DFT results

We ran PBEsol ΔSCF on r²SCAN+rVV10 geometries on a surface O atom (bonded to 2 Al, and to Al of the adsorbate; accepting an H bond from O; level with the adsorbate-free surface's top heavy atom) beside the adsorbed product of the step O-AlH2(NEtMe2)* + H2O → O-AlH(OH)(NEtMe2)* + H2 (earlier: AlH3(NEtMe2) binds at O-H and loses H as H2) on hydroxyl-covered (0001) face of alpha-Al2O3 bearing 15.3 bridged OH groups per square nanometre (surface coverage 0.73 nm⁻²) (remark: its lab check passed, but had no case like this; the product may have lower forms) and found that its core-level O 1s binding energy (from the vacuum level of the adsorbate-free surface, calibrated to one measured line) is 533.60 eV and its core-level O 1s binding-energy shift (relative to the substrate's own line) is -0.74 eV.
When perovskite SrZrO3 with 1 Al substituting for Zr and 1 H interstitial per 8 formula units (most favorable arrangement found, P1 symmetry, no external stress) is calculated with r²SCAN+rVV10 (remark: not checked against measurements), the mean bond length of Sr is 2.695 Å, the shortest bond of Sr is 2.496 Å, the effective coordination number of Sr is 8.6, the largest displacement of Sr from its ideal site is 0.39 Å, the mean bond length of Zr is 2.090 Å and the shortest bond of Zr is 2.030 Å.